Computed values

[rev-vdW-DF2] NO(ads) on Ru(0001) with an initial EtCp coverage of 1.9 per nm², slab area 1.59 × 10⁻¹⁴ cm² per cell (remark: this method missed its lab check on clean surfaces; the clean surface's cell may differ in width): adsorption energy difference from the bare surface (positive if weaker) = -0.14 eV
[rev-vdW-DF2] NH2 adsorbed on C6H6-precovered Mo(110) with 1.1 C6H6 per nm², slab area 1.75 × 10⁻¹⁴ cm² per cell (remark: this method missed its lab check on clean surfaces; the clean surface's cell may differ in width): adsorption energy difference from the bare surface (positive if weaker) = 0.07 eV
[optB88-vdW//rev-vdW-DF2] IrF6 on Si/Ir(111) at an Si precoverage of 7.8 atoms/nm², slab area 1.03 × 10⁻¹⁴ cm² per cell (remark: the same calculation in rev-vdW-DF2 missed its lab check on clean surfaces; the surface itself rearranges; an adsorbed state may be short-lived; it may split as it lands; it binds differently on the clean surface): adsorption energy difference from the bare surface (positive if weaker) = -2.19 eV